First-principles data

Au1 O3 Tl1 (space group #62) / r2SCAN / calculated density: 10.18 g/cm³ / formation energy with respect to competing phases: 50 meV atom⁻¹ / atomisation energy per atom: 3.26 eV/atom
PbInNbS2 (space group Amm2) / r2SCAN / calculated density: 6.92 g/cm³ / atomisation energy per atom: 4.33 eV/atom / DOS at the Fermi level: 0.236 per eV per atom
N4 O9 (space group #38) / r2SCAN+D4 / calculated density: 1.66 g/cm³ / formation energy with respect to competing phases: 69 meV atom⁻¹
Bi3 Rb1 Te1 Ti3 (space group #166) / r2SCAN / calculated density: 7.37 g/cm³ / formation energy with respect to competing phases: 52 meV atom⁻¹ / atomisation energy per atom: 3.46 eV/atom / DOS at the Fermi level: 0.40 per eV per atom
Cl1 O1 Pt1 S2 Tm1 (space group #164) / r2SCAN+rVV10 / calculated density: 7.12 g/cm³ / formation energy with respect to competing phases: 16 meV atom⁻¹
Hg1 Nb3 Ti1 (space group #107) / r2SCAN+rVV10 / calculated density: 9.70 g/cm³ / formation energy with respect to competing phases: 57 meV atom⁻¹ / atomisation energy per atom: 5.20 eV/atom / DOS at the Fermi level: 1.18 per eV per atom
ordered Rb₀.₅Li₀.₅CdBi (space group #164) / PBEsol / calculated density: 6.71 g/cm³ / DOS at the Fermi level: 0.06 per eV per atom
BaHoNi2O5 (space group P4/mmm) / r2SCAN / calculated density: 7.60 g/cm³ / formation energy with respect to competing phases: 17 meV atom⁻¹ / DOS at the Fermi level: 0.10 per eV per atom
LaPt2Be2C (space group I4/mmm) / PBEsol / calculated density: 10.65 g/cm³ / DOS at the Fermi level: 0.30 per eV per atom
Ac3GeBr3 (space group Pm-3m) / r2SCAN+rVV10 / calculated density: 6.51 g/cm³ / formation energy with respect to competing phases: 86 meV atom⁻¹ / atomisation energy per atom: 4.47 eV/atom / DOS at the Fermi level: 0.37 per eV per atom
thallium chlorate (TlClO₃) (space group #160), no spin / r2SCAN+rVV10 / calculated density: 5.86 g/cm³ / atomisation energy per atom: 2.84 eV/atom [observed: TlClO3 (trigonal, R3m): density 5.5 g/cm³]
SrTlSb (space group Pnma) / r2SCAN+rVV10 / calculated density: 6.98 g/cm³ / atomisation energy per atom: 3.11 eV/atom / DOS at the Fermi level: 0.021 per eV per atom
Ni1 Rb2 Te2 (space group #71) / r2SCAN / calculated density: 4.74 g/cm³ / formation energy with respect to competing phases: 27 meV atom⁻¹ / atomisation energy per atom: 2.93 eV/atom
Ac1 Ga1 Li2 (space group #225) / r2SCAN+rVV10 / calculated density: 5.81 g/cm³ / atomisation energy per atom: 2.75 eV/atom / DOS at the Fermi level: 0.211 per eV per atom
NaPo6Te2 (space group R-3) / r2SCAN / calculated density: 7.96 g/cm³ / formation energy with respect to competing phases: 115 meV atom⁻¹ / atomisation energy per atom: 2.18 eV/atom / DOS at the Fermi level: 0.46 per eV per atom
potassium arsenide (K₃As) (space group #194) / vdW-DF3-opt2 / calculated density: 2.19 g/cm³ / formation energy with respect to competing phases: -83 meV atom⁻¹ [observed: density 2.14 g/cm³ (hexagonal, calculated from crystal structure)]
Ge1 Pb2 S4 (space group #15) / r2SCAN / calculated density: 4.99 g/cm³ / formation energy with respect to competing phases: 79 meV atom⁻¹ / atomisation energy per atom: 3.56 eV/atom
Pa1 Se1 (space group #225), no spin / r2SCAN / calculated density: 10.89 g/cm³ / atomisation energy per atom: 5.75 eV/atom / DOS at the Fermi level: 2.335 per eV per atom
Li1 Sn2 Tm1 (space group #63) / r2SCAN / calculated density: 7.51 g/cm³ / formation energy with respect to competing phases: 157 meV atom⁻¹ / DOS at the Fermi level: 0.35 per eV per atom
Al1 B2 Na1 O5 (space group #1) / r2SCAN+rVV10 / calculated density: 2.63 g/cm³ / formation energy with respect to competing phases: 66 meV atom⁻¹ / atomisation energy per atom: 6.25 eV/atom
MgZnAs4 (space group F222) / r2SCAN+rVV10 / calculated density: 4.81 g/cm³ / formation energy with respect to competing phases: 50 meV atom⁻¹ / atomisation energy per atom: 2.91 eV/atom
N1 O5 P1 (space group #62) / r2SCAN+rVV10 / calculated density: 2.45 g/cm³ / atomisation energy per atom: 4.35 eV/atom
Hg1 Li2 Pb1 (space group #123) / r2SCAN+rVV10 / calculated density: 8.93 g/cm³ / formation energy with respect to competing phases: 6 meV atom⁻¹ / atomisation energy per atom: 2.11 eV/atom / DOS at the Fermi level: 0.29 per eV per atom
Ba2 I5 Tl1 (space group #140) / r2SCAN+rVV10 / calculated density: 5.57 g/cm³ / formation energy with respect to competing phases: 36 meV atom⁻¹ / atomisation energy per atom: 3.48 eV/atom